Calculated properties

hydroxylated (-111) face of monoclinic-phase ZrO2 bearing 4.5 bridging OH groups per square nanometer, N atom (in C10H31N5Ta; bonded to H, 2 C and Ta; donating an H bond to O) of reacted Ta(NMe2)5 (turned into C10H31N5Ta (with H from the slab, on O)), θ = 0.75 nm⁻² by r2SCAN+rVV10 (remark: other products may be lower) -> internuclear distance of the nitrogen-hydrogen bond 1.04 Å, smallest bonded N–C distance 1.47 Å, N-C bond length (max) 1.48 Å, internuclear distance of the nitrogen-tantalum bond 2.36 Å, donated H-bond length (H···O) 1.74 Å, vertical distance above the highest heavy atom of the adsorbate-free surface 2.3 Å